According to r2SCAN, a neutral Ga antisite on the Ti site in GaNi2Ti2 [#127] (30-atom cell, chemical potentials of the pure elements) has a formation energy E_f of 0.88 eV.

At the HSE06 level, a neutral In vacancy (next to 12 Cu, 1 In and 3 Sn) in SnIn3Cu8 [#156] (36-atom cell, chemical potentials of the pure elements) (remark: doubtful: it includes the strain energy of another functional's geometry) shows a formation energy E_f of 0.33 eV.